* gas-phase reaction TiMeCl3 → TiCl3 + Me: a collision-limit estimate on CCSD(T)//PBE0-D3(BJ) (remark: not checked against measurements) log10 of an upper bound on the high-pressure rate constant in s⁻¹ at 200 °C -7.0, log10 of an upper bound on the high-pressure rate constant in s⁻¹ at 300 °C -2.7, log10 of an upper bound on the high-pressure rate constant in s⁻¹ at 400 °C 0.3
* interstitial H in amorphous In-Ga oxide (In:Ga = 1:1), 180-atom sample no. 6, Fermi level at the conduction band minimum, against ½H2: HSE (remark: a learned potential made the glass; not checked against measurements) formation energy of the energetically most favourable site, charge +1 -1.03 eV, formation energy at the most stable site in charge state -1 (hydride only at charge -1) 0.96 eV
* Si-terminated (112) slab of tetragonal MoSi₂ with W substituted at one Si site 2.5 Å below the surface: rev-vdW-DF2 vertical offset of W above the highest atoms of the clean substrate -2.35 Å, W off-centering distance 0.26 Å, closest tungsten–molybdenum contact distance 2.57 Å, closest tungsten–silicon contact distance 2.58 Å, Bader net atomic charge Q(W) 0.28 e, greatest distance moved by a host atom 0.71 Å
* hydroxylated monoclinic ZrO2(-111), with 4.5 bridging OH per nm², reaction [C2H5O]* + HfCl4 → Cl* + [C2H5O]HfCl3* at a full inhibitor layer of ethanol (bound by EtOH + OH* → C2H5O* + H2O; 4.5 per nm²), 1.33 nm² cell: optB88-vdW//r2SCAN+rVV10 (remark: not checked against measurements; in the adsorbed product the ligand only bridges to the surface; other bonds change too) energy of the adsorbed products relative to the separated reactants -2.32 eV
* clean Cu(111) surface, Al atom (bonded to 3 C, and to 3 Cu of the surface) of intact adsorbed AlMe3, adsorption density 1.14 nm⁻²: r2SCAN ΔSCF on r2SCAN+rVV10 geometries (remark: its lab check passed, but had no case like this; its calibration, in a metal, may not carry over) BE(Al 2p3/2) relative to the Fermi edge with single-line experimental calibration 72.28 eV
* heavily Si-doped GaN (P6₃mc) at a doping level of 9.2×10²⁰ cm⁻³ (2.08% of Ga replaced), neutral dopants in a periodic supercell, undoped r2SCAN lattice parameters, without SOC: r²SCAN (remark: not checked against measurements) number of delocalised electrons contributed per dopant 1
* aqueous conversion of [TiO(H2PO4)2(H2O)3] (distorted octahedral, singlet, ligand bound by 2 phosphoryl O, protonated at phosphoryl O ×4) to [Ti(HPO4)(H2PO4)(OH)(H2O)2] (octahedral, singlet, ligand bound by 3 phosphoryl O, protonated at phosphoryl O ×3), balanced by liquid water; ligand, in any protonation state: phosphate: PBE0-D3(BJ)/SMD//B3LYP-D4 with no outer waters (remark: not checked against measurements) ΔG° at 25 °C 13.3 kJ mol⁻¹
* molecular O₂ trapped interstitially in an amorphous In/Ga/Zn oxide, In:Ga:Zn = 1:1:4, next to a void, where at charge 0 it settles as molecular O₂ in the triplet state, one O lacking metal bonds and the other forming a 2.38 Å bond to Zn: DD-PBE0 (remark: a learned potential made the glass; not checked against measurements, and a related check on crystals missed; one site in one model) (0/2−) thermodynamic transition level below the conduction band edge 1.18 eV, (0/−) thermodynamic transition level below the conduction band edge 1.32 eV, (−/2−) thermodynamic transition level below the conduction band edge 1.05 eV
* the gas-phase reaction Ni(PMe3)3 → Ni(PMe3)2 + PMe3: CCSD(T)//PBE0-D3(BJ) bond dissociation enthalpy at 298 K 139.1 kJ mol⁻¹
* elementary step CH₂NH₂* → CHNH₂* + H* on the Al-terminated (110) surface of γ-TiAl: harmonic transition-state theory on rev-vdW-DF2 (remark: this method missed its lab check on barriers) log10 of the forward rate constant in s⁻¹ at 200 °C 4.5, log10 of the forward rate constant in s⁻¹ at 300 °C 6.0, log10 of the forward rate constant in s⁻¹ at 400 °C 7.0, log10 kb (s⁻¹ per site, unit coverages) at 300 °C 3.6
* isolated In atom on a single MoS₂ layer: transition-state theory on PBEsol with r2SCAN+rVV10's prefactor (remark: the same calculation in r2SCAN+rVV10 missed its lab check on barriers) per-path rate constant for hopping in the lowest-barrier direction at 25 °C 7.7e+10 s⁻¹
* gas-phase oxidative addition Ru(dmbd)(CO)2 + CH3OH → RuH(CH3O)(dmbd)(CO)2, dmbd: 2,3-dimethylbutadiene: PW6B95-D3(BJ)//ωB97X-D3(BJ) (remark: the same calculation in ωB97M-V missed its lab check on transition metals' reaction enthalpies; a species has a lower, rearranged form; the path may end in a higher isomer of the product) ΔH_rxn at 298 K 18.9 kJ mol⁻¹
* elementary step CHCCHCCH* + * → CHCCHCC* + H* on Ru(0001): RPBE//rev-vdW-DF2 forward barrier Ea,fwd, referenced to the adsorbed reactant 0.89 eV
* amorphous oxide with a metal composition of In:Ga:Zn = 2:1:1, Zn atom (bonded to 4 O; 3.46 Å from the defect) at an O vacancy holding two H (charge 0; as two H on metals; the missing O was bonded to 1 In, 1 Ga and 2 Zn; nearest metals In at 1.9 Å, Ga at 2.0 Å, Zn at 2.1 Å, Zn at 2.2 Å and Zn at 3.6 Å): r²SCAN (remark: such values missed their lab check; a learned potential made the glass) C_Q(⁶⁷Zn) 24.2 MHz, η (EFG) 0.82
* initially bare Si0.5Ge0.5(100), with buckled dimers (p(2×2)), after adsorbing 6.5 HF per nm², periodic surface cell, 1.23 nm² in area: RPBE//r2SCAN+rVV10 (remark: a rebuilt layer, which a real surface needn't reach; one random arrangement of the alloy; r2SCAN+rVV10 missed its lab check on level shifts) surface-modification-induced change in vacuum level relative to the electrostatic potential at the slab center 0.62 eV
* amorphous In-Ga-Zn oxide (In:Ga:Zn = 1:3:2), O atom (bonded to 1 In, 1 Ga and 1 Zn; 2.87 Å from the defect) at an O vacancy holding one H (charge -1; as H on metal; the missing O was bonded to 2 In, 1 Ga and 1 Zn; nearest metals In at 2.0 Å, In at 2.2 Å, Ga at 2.2 Å, Zn at 2.3 Å and Ga at 3.5 Å): r²SCAN (remark: not checked against measurements; a learned potential made the glass; metals trap two of the electrons, and in HSE06 such forms are almost never as stable as charge +1; without the cell's charged background, about 0.2 eV higher per unit of positive charge; with the core hole its sign may differ) initial-state oxygen 1s core-electron binding energy minus its mean value in the film without defects -0.49 eV, O 1s BE shift (initial state only, same atom, defective minus pristine) -0.24 eV
* SiO₂ (amorphous, surface OH: 4.1 nm⁻²), band of the Si-O stretch of OH bonded to Si (mixed with the motion of the slab's own bonds; the lower in wavenumber of 2 such; one mode per cell) at the reacting site before the step O-H* + O-SiMe2(NMe2)* → (O)2SiMe2* + HNMe2 (earlier: SiMe2(NMe2)2 binds at O-H and loses NMe2 as HNMe2), computational cell 1.5 nm² in area: rev-vdW-DF2 (remark: not checked against measurements; one small patch, and a learned potential made the glass) IR intensity per cell with the field normal to the surface 8.8 km/mol
* AlClF₂* → AlF₂* + Cl* on the Al-terminated Al₃Ta(110) surface: harmonic transition-state theory on r2SCAN+rVV10//rev-vdW-DF2 (remark: the same calculation in rev-vdW-DF2 missed its lab check on barriers) log10 of the forward rate constant in s⁻¹ at 200 °C 3.6, log10 of the forward rate constant in s⁻¹ at 300 °C 5.2, log10 of the forward rate constant in s⁻¹ at 400 °C 6.4, log10 kb (s⁻¹ per site, unit coverages) at 300 °C 11.8, base-10 logarithm of the reactive sticking coefficient at 300 °C 0.0
* the gas-phase dissociation Nb(O)Me → NbO + CH3: r2SCAN-D4//ωB97X-D3(BJ) (remark: not checked against measurements) BDE(0 K) 2.45 eV
* electron attachment to an isolated W(NH₂)₂ molecule with dissociation into neutral W(NH₂) and the NH₂⁻ anion: CCSD(T)//ωB97X-D3(BJ) (remark: not checked against measurements; a ground state's spin is unsure) 0 K thermochemical threshold energy 3.16 eV
* S site substituted by CH in free-standing 2D 1T-HfS₂: rev-vdW-DF2 (remark: depends on the cell's size; a carrier spreads over the cell; not checked against measurements) formation energy when neutral (from graphite, H2 gas and α-S) 3.63 eV
* a free-standing (101) film of 6 cation layers cut from tetragonal (P42/nmc) HfO2, indexed on a 3.6 × 3.6 × 5.2 Å cell, 1×2 cell, bare: r2SCAN+rVV10 (remark: the same calculation in HSE06 missed its lab check; it may have no barrier to the lower form; only metastable; the k-mesh can miss a band edge) IE from the bulk valence band edge (two-face mean) 7.59 eV
* gaseous NClBr2, name: dibromochloroamine: ωB97M-V//ωB97X-D3(BJ) (remark: not checked against measurements; spin-contaminated) anion vertical detachment energy 3.32 eV
* freestanding Hf₀.₅Zr₀.₅O₂ membrane with (101) faces and 8 cation layers, derived from the tetragonal P42/nmc polymorph, 4 H₂O adsorbed on each side of the slab per 45 Å² cell, Hf and Zr on alternating planes, indexed to a 3.6 × 3.6 × 5.2 Å bulk cell: r2SCAN+rVV10 (remark: not checked against measurements) ⟨M–O⟩ bond length of 3-coordinated surface O atoms 2.08 Å, average q_Bader of surface O bound to 3 cations -1.29 e, ⟨M–O⟩ bond length of 4-coordinated surface O atoms 2.24 Å, average q_Bader of surface O bound to 4 cations -1.33 e, average M–OH bond length for surface OH coordinated to 1 cation 2.12 Å, avg. OH Bader charge (at the surface, bound to 1 cation) -0.70 e